zinc-blende AlAs [F-43m], B on Al's site, neutral
functional: HSE06 hybrid DFT
distance from B to As (the 4 nearest As): 2.17 Å
stretching force constant between B and As (the 4 nearest As): 4.4 eV/Å²